formula  space group  system  method  local magnetic moment on Sn in the most stable configuration [μB]  ground-state relaxation volume [Å³]  shortest Sn-Ni distance in the lowest-energy state [Å]  shortest Sn-Al distance in the lowest-energy state [Å]
Al₃Ni₂  P3̄m1  vacancy-assisted Sn migration, begun from Sn on an Ni site and an Ni vacancy, lowest pair configuration with Sn relocated to an Al site  r2SCAN meta-GGA  0  11.2  2.68  2.73